First-principles data

According to RPBE on rescaled rev-vdW-DF2 geometries, H at a subsurface interstitial site of Si-terminated C54-TiSi2(111) (axes a < b < c, the most weakly bound atom of an adsorbed layer of 10.3 H atoms/nm² (7 per cell), with the others left on the surface, most stable site 2.15 to 4.3 Å deep) (remark: the same calculation in rev-vdW-DF2 missed its lab check on pure metals; the clean surface is partly reconstructed; the layer reconstructs the surface, and other reconstructions may be lower) has an energy difference ΔE with respect to H at the surface adsorption site of 0.59 eV.
According to BEEF-vdW on rescaled rev-vdW-DF2 geometries, H at a subsurface interstitial site of Si-terminated NiSi2(111) (weakest-bound H at 9.8 atoms/nm² (5/cell), most stable site at 2.58–5.16 Å depth, others still adsorbed) (remark: the same calculation in rev-vdW-DF2 missed its lab check on pure metals) has an energy difference ΔE with respect to H at the surface adsorption site of 1.49 eV.
At the r2SCAN+rVV10 on rescaled rev-vdW-DF2 geometries level, subsurface interstitial H under the Al-terminated RuAl(100) surface (the most weakly bound atom of an adsorbed layer of 9.8 H atoms/nm² (7 per cell), with the others left on the surface, most stable site 2.15 to 4.3 Å deep) (remark: the same calculation in rev-vdW-DF2 missed its lab check on pure metals) shows an energy difference ΔE with respect to H at the surface adsorption site of 0.77 eV.
At the RPBE on rescaled rev-vdW-DF2 geometries level, interstitial H in the subsurface of Ni/Si-terminated NiSi(111) (axes b < a < c, the most weakly bound atom of an adsorbed layer of 10.4 H atoms/nm² (8 per cell), with the others left on the surface, most stable site up to 2.15 Å deep) (remark: the same calculation in rev-vdW-DF2 missed its lab check on pure metals; reference state: metastable, as a structure with two adatoms bonded lies lower) shows an energy difference ΔE with respect to H at the surface adsorption site of 0.43 eV.
According to rev-vdW-DF2, interstitially dissolved hydrogen just under the stepped (211) face of iridium (least strongly bound atom of the H adlayer (9.6 nm⁻², 7 per cell), lowest-energy site at a depth of up to 2.15 Å, other adatoms remaining on the surface) (remark: this method missed its lab check on pure metals) has an energy difference ΔE with respect to H at the surface adsorption site of 1.36 eV.
According to r2SCAN+rVV10 on rescaled rev-vdW-DF2 geometries, an interstitial H atom beneath the tetragonal WSi2(112) surface with Si termination (weakest-bound H at 9.7 atoms/nm² (8/cell), most stable site at 2.15–4.3 Å depth, others still adsorbed) (remark: the same calculation in rev-vdW-DF2 missed its lab check on pure metals) has an energy difference ΔE with respect to H at the surface adsorption site of 1.54 eV.
At the rev-vdW-DF2 level, interstitial H in the subsurface of Co/Si-terminated CoSi(100) (1.3 H nm⁻², minimum-energy subsurface site no deeper than 2.15 Å) (remark: this method missed its lab check on pure metals) shows an energy difference ΔE with respect to H at the surface adsorption site of 0.84 eV.
At the BEEF-vdW on rescaled rev-vdW-DF2 geometries level, subsurface interstitial H under the Ni-terminated δ-Ni2Si(100) surface (axes b < a < c, 1.9 H atoms/nm², most stable site up to 2.15 Å deep) (remark: the same calculation in rev-vdW-DF2 missed its lab check on pure metals) shows an energy difference ΔE with respect to H at the surface adsorption site of 0.92 eV.
At the r2SCAN+rVV10 on rescaled rev-vdW-DF2 geometries level, hydrogen interstitial in the subsurface region of Mo(110) (weakest-bound H at 14.3 atoms/nm² (8/cell), most stable site at 2.15–4.3 Å depth, others still adsorbed) (remark: the same calculation in rev-vdW-DF2 missed its lab check on pure metals) shows an energy difference ΔE with respect to H at the surface adsorption site of 1.27 eV.
At the rev-vdW-DF2 level, hydrogen interstitial in the subsurface region of Ru(0001) (weakest-bound H at 10.5 atoms/nm² (6/cell), most stable site at 2.15–4.3 Å depth, others still adsorbed) (remark: this method missed its lab check on pure metals; reference state: metastable, as a structure with another adatom moved lies lower) shows an energy difference ΔE with respect to H at the surface adsorption site of 0.92 eV.
According to rev-vdW-DF2, hydrogen interstitial in the subsurface region of Rh(111) (weakest-bound H at 10.6 atoms/nm² (6/cell), most stable site at 2.15–4.3 Å depth, others still adsorbed) (remark: this method missed its lab check on pure metals) has an energy difference ΔE with respect to H at the surface adsorption site of 0.79 eV.
According to RPBE on rescaled rev-vdW-DF2 geometries, H at a subsurface interstitial site of Si-terminated IrSi(011) (axes b < a < c, the most weakly bound atom of an adsorbed layer of 10.2 H atoms/nm² (8 per cell), with the others left on the surface, most stable site up to 2.15 Å deep) (remark: the same calculation in rev-vdW-DF2 missed its lab check on pure metals) has an energy difference ΔE with respect to H at the surface adsorption site of 1.34 eV.
At the RPBE on rescaled rev-vdW-DF2 geometries level, atomic hydrogen incorporated interstitially just below the Al-terminated (001) facet of θ-CuAl2 (least strongly bound atom of the H adlayer (9.6 nm⁻², 7 per cell), lowest-energy site at a depth of up to 2.15 Å, other adatoms remaining on the surface) (remark: the same calculation in rev-vdW-DF2 missed its lab check on pure metals) shows an energy difference ΔE with respect to H at the surface adsorption site of 0.32 eV.